According to MS1, Ca₂Cl₆Pb (C2/m) has an electron effective mass of 0.94 m₀.
At the DFT (LDA) level, Ba2CdO3 (Immm) shows an electron effective mass of 0.33 m₀.